Q: What does PBEsol give for the band of the antisymmetric deformation of CH3 bonded to Si (6 modes per cell) at the reacting site after the step O-H* + SiMe3(NMe2) → O-SiMe3* + HNMe2 on (10-10) surface of α-quartz SiO<sub>2</sub> bearing 7.6 vicinal silanols per nm² (A<sub>cell</sub> = 1.3 nm²) (remark: such values missed their lab check in r2SCAN+rVV10; the product may have lower forms)?
A: The harmonic band position averaged over modes with intensities as weights is 1389 cm⁻¹.